DFT results

crystal	space group	case	functional	surface energy [J/m^2]
(101̄0)-oriented hexagonal calcium platinum oxide Ca₂PtO₄ surface	P6̄2m	-	r2SCAN meta-GGA	1.14
(041)-oriented orthorhombic manganese cobalt boride Mn₂CoB₂ surface	Cmmm	-	r2SCAN meta-GGA	2.63
(21̄1̄3)-oriented rhombohedral manganese cobalt silicide MnCo₃Si₄ surface	R3	-	r2SCAN meta-GGA	2.07
monoclinic BaCa(CO₃)₂ (barium calcium carbonate)	P2₁/m	(101̄) surface plane	r²SCAN+rVV10	0.68